{"formula": "CeNi₄Ga", "sg": "Cmmm", "xc": "PBEsol", "bulk resistivity at room temperature [micro-ohm cm]": 29.0}
{"formula": "1T-nickel ditelluride", "sg": "P3̄m1", "xc": "r2SCAN", "bulk resistivity at room temperature [micro-ohm cm]": 26.0}
{"formula": "V7CrB8P4", "sg": "P-6m2", "xc": "r2SCAN", "bulk resistivity at room temperature [micro-ohm cm]": 20.3}
{"formula": "RbPd₂As₂", "sg": "C2/m", "xc": "PBEsol", "bulk resistivity at room temperature [micro-ohm cm]": 44.9}